alpha-cristobalite SiO<sub>2</sub> (101) surface carrying 4.9 × 10¹⁴ single silanols/cm², band of the O-H stretch of hydrogen-bonded OH bonded to Si (2 modes per cell) at the reacting site before the step Hf-O-H* + ZrCl4 → Hf-O-ZrCl3* + HCl (earlier: HfCl4 binds at O-H and loses Cl as HCl, then H2O replaces the grafted group's Cl with OH, releasing HCl (three times)), 1.6 nm² cell by GGA-PBEsol (remark: not checked against measurements; rough, from few k-points) -> in-plane infrared intensity I<sub>x</sub> + I<sub>y</sub> per cell 3500 km/mol